DFT results

formula  symmetry  system  theory  remark  result
SnScO₂  R3̄m  (112̄0) surface plane, film 8.0 angstroms in thickness  r²SCAN  -  near-Fermi-level density of states (DOS, window half-width ≈ 0.2 eV) 0.060 states/eV per atom
Ni₄PdPt₂  R3m  (112̄0) surface plane, film 6.6 angstroms in thickness  PBEsol  -  near-Fermi-level density of states (DOS, window half-width ≈ 0.2 eV) 1.702 states/eV per atom; spin polarization near EF -60.08 %; maximum local spin moment 0.902 Bohr magnetons
CoNi5  P2/m  (001) surface, 6.0 Å film  r²SCAN  -  near-Fermi-level density of states (DOS, window half-width ≈ 0.2 eV) 0.995 states/eV per atom; spin polarization near EF -69.76 %; maximum local spin moment 1.921 Bohr magnetons
PtMo  Pmma  (110) surface plane, film 4.6 angstroms in thickness  LDA  -  near-Fermi-level density of states (DOS, window half-width ≈ 0.2 eV) 1.055 states/eV per atom
Bi₂InSe₄  R3̄m  -  rVV10  -  near-Fermi-level density of states (DOS, window half-width ≈ 0.2 eV) 0.617 states/eV per atom
Pd₂CaPAs  I4mm  (100) surface plane, film 4.2 angstroms in thickness  r²SCAN  -  near-Fermi-level density of states (DOS, window half-width ≈ 0.2 eV) 0.314 states/eV per atom
Ti5S4  I4/m  (110) surface, 19.7 Å film  HSE06  -  near-Fermi-level density of states (DOS, window half-width ≈ 0.2 eV) 0.484 states/eV per atom
In5N2P2Sb  I-4m2  -  LDA  doubtful  near-Fermi-level density of states (DOS, window half-width ≈ 0.2 eV) 0.142 states/eV per atom
Cr₂GdSi₂  I4/mmm  (100) surface plane, film 7.6 angstroms in thickness  PBEsol  doubtful  near-Fermi-level density of states (DOS, window half-width ≈ 0.2 eV) 0.856 states/eV per atom; spin polarization near EF -9.32 %; maximum local spin moment 7.082 Bohr magnetons
Ga₃MgBa  I4̄m2  (100) surface plane, film 6.8 angstroms in thickness  HSE06  -  near-Fermi-level density of states (DOS, window half-width ≈ 0.2 eV) 0.598 states/eV per atom
SnLaO  P4/nmm  -  PBEsol  -  near-Fermi-level density of states (DOS, window half-width ≈ 0.2 eV) 0.235 states/eV per atom
NpAsS  P4/nmm  (100) surface, 5.7 Å film  optB86b-vdW+SOC  -  near-Fermi-level density of states (DOS, window half-width ≈ 0.2 eV) 1.497 states/eV per atom; maximum local spin moment 3.165 Bohr magnetons; highest atom-resolved orbital moment mL in absolute value 3.109 Bohr magnetons